First-principles data

formula & space group & method & elastic constant C44 [GPa] & highest spin magnetic moment among all atomic sites [Bohr magnetons] & Poisson's ratio (Hill) & polycrystalline P-wave velocity [km s⁻¹] & transverse wave speed cT in a polycrystalline solid [km s⁻¹] & Debye temperature (elastic) [K] \\
\hline
VFeF6 & R-3, rhombohedral & HSE12 & 49.68 & 4.324 & -0.010 & 4.636 & 3.295 & 447.0 \\